DD-RSH-CAM run on MgZnSe2 in P-4m2, interstitial N, an ordered alloy (remark: a lower state may be missing; a charge may not be stable; this method missed its lab check) finished: (2+/+) defect level above the top of the valence band = 0.01 eV, (2+/+) defect level below the bottom of the conduction band = 3.74 eV